DFT results

Crystal & System & Functional & Remark & Result \\
\hline
bare monoclinic HfO2(-111) & band of the C-H stretch of CH3 bonded to Si (one mode per cell) at the reacting site after the step SiMe2(NMe2)2 → SiMe2(NMe2)* + NMe2*, 1.3 nm² cell & r²SCAN+rVV10 & the product may have lower forms & mean bond distance of the stretching bonds 1.095 Å; Cartesian force constant of the bonded pair projected onto the bond axis 29.8 eV/Å² \\
reactant complex of the gas-phase protolysis Ir(hfac)(CO)2 + N2H4 → Ir(NH2NH)(CO)2 + Hhfac & singlet; Hhfac: hexafluoroacetylacetone (enol), hfac: hexafluoroacetylacetonate & ωB97X-D3(BJ) & - & entropy relative to the separated reactants at 298 K and 1 bar -151.4 J/(mol K); net Hirshfeld charge on the first reactant moiety -0.29 e \\
As_Ga substitutional defect near the HfO$_{2}$/GaAs(110) interface & distance 4.9 Å into GaAs from interface 2, (110) lower face of GaAs meeting HfO$_{2}$, site coordinated by 4 As & HSE06 & one site in one model; shallow levels aren't counted & thermodynamically stable charge state for E$_{F}$ at the GaAs valence band maximum 2 e; q(E$_{F}$ = E$_{CBM}$), GaAs -2 e \\
hydrogenated amorphous carbon (a-C:H) with 36% H (modelled as C96H54) & reaction C=C + HBr → C(Br)-CH of one molecule with one C=C bond, lowest found in a search over such bonds & r²SCAN+rVV10 & barely checked against measurements; the glass is a bond-switching model; probably about 0.2 eV too low, to judge by coupled cluster on molecules & transition state energy E$_{TS}$ (referenced to the free gas and pristine glass) 0.34 eV \\